Task: estimate the r²SCAN on HSE06 geometries result for a vacancy of O in rutile SnO2 [P42/mnm] (charge +1, spin 1/2, about C2v symmetry, nucleus: Sn with 6 O at 2.05 to 2.12 Å, 3.71 Å from the atom with the most spin) (remark: the isotropic part lacks core polarization).
Answer: isotropic ¹¹⁹Sn hyperfine coupling a -644 MHz and axial ¹¹⁹Sn hyperfine coupling b (A∥ = a + 2b) -12.0 MHz